First-principles data

Q: What does rev-vdW-DF2 give for the band of the symmetric C-H stretch of CH2 bonded to C and Zn (one mode per cell) at the reacting site after the step O-SiMe3* + ZnEt2 → O-ZnEt* + SiMe3Et (earlier: SiMe3(NMe2) binds at O-H and loses NMe2 as HNMe2) on hydroxylated α-Al2O3(0001) with a bridging OH density of 15.3 nm⁻² (1.4 nm² cell) (remark: such values missed their lab check in r2SCAN+rVV10; the product may have lower forms)?
A: The harmonic frequency ω is 2928 1/cm.

Q: What does rev-vdW-DF2 give for the band of the Hf-O stretch of OH bonded to Hf (mixed with the bend of OH bonded to Hf; one mode per cell) at the reacting site after the step Hf-O-H* + SiMe3(NMe2) → Hf-O-SiMe3* + HNMe2 (earlier: HfCl4 binds at O-H and loses Cl as HCl, then H2O replaces the grafted group's Cl with OH, releasing HCl (three times)) on α-cristobalite SiO2(101) with 4.9 single silanols per nm² (1.6 nm² cell) (remark: such values missed their lab check in r2SCAN+rVV10; another conformer than in r2SCAN+rVV10; the product may have lower forms)?
A: The harmonic frequency ω is 607 1/cm.

Q: What does PBEsol at r²SCAN's lattice give for Mg on Ga's site next to interstitial Be in wurtzite GaN (P63mc) (charge +1, Cs symmetry, local vibrational mode: the 3rd highest of 8, mostly of atoms other than the defect's Be, in a phonon gap) (remark: its lab check passed, but had no case like this)?
A: The harmonic frequency ω is 490 1/cm.

Task: estimate the DFT (PBEsol) result for the band of the bend of OH bonded to two Hf (the 2nd highest in wavenumber of 3 such; one mode per cell) at the reacting site before the step O-H* + HfCp2Cl2 → O-Hf(C5H5)2Cl* + HCl on (-111) facet of monoclinic HfO2 hydroxylated to 2.3 terminal and 2.3 bridging OH sites per nm² (1.3 nm² cell) (remark: such values missed their lab check in r2SCAN+rVV10; other bonds also changed, which the equation doesn't show).
Answer: harmonic frequency ω 703 1/cm

Q: What does r²SCAN+rVV10 give for a gain peak (mostly the symmetric Ge-H stretch of GeH2 bonded to two Ge) in the infrared difference spectrum (after less before, reacting groups only, field normal to the surface, 20 cm-1 line width) of the step Ge2H6(g) → Ge2H5* + H* (at the two atoms of one dimer (bare Ge and bare Ge)) on (2×1) Si(001) with H termination everywhere else (2.4 nm² cell) (remark: the product may have lower forms)?
A: The harmonic frequency ω is 2106 1/cm.

Q: What does DFT (r2SCAN) give for the Ag_Zn-Al_Zn complex in ZnO (charge 0, C1 symmetry, local vibrational mode: the 3rd highest of 8) (remark: its lab check passed, but had no case like this)?
A: The harmonic frequency ω is 683 1/cm.

Task: estimate the DFT (PBEsol) result for the band of the Al-N stretch of NH2 bonded to Al (2 modes per cell) at the reacting site after the step N-H* + Hf(NMe2)4 → N-Hf(NMe2)3* + HNMe2 on (10-10) face of AlN whose topmost Al atoms each carry one NH2 and whose topmost N atoms each carry one H (0.9 nm² cell) (remark: the product may have lower forms).
Answer: harmonic vibrational frequency (intensity-weighted average) 713 1/cm

Q: What does r²SCAN+rVV10 give for the band of the antisymmetric deformation of CH3 bonded to N (mixed with the umbrella of CH3 bonded to N; the higher in wavenumber of 2 such; 15 modes per cell) at the reacting site after the step Ti(NMe2)4 → Ti(NMe2)3* + NMe2* on O/Ru(0001) at θ = 1/4 ML, hcp hollow sites, (2×2) (1.0 nm² cell) (remark: such values missed their lab check in r2SCAN+rVV10; the product may have lower forms)?
A: The harmonic vibrational frequency (intensity-weighted average) is 1475 1/cm and the harmonic wavenumber after deuteration (H → D) is 1062 1/cm.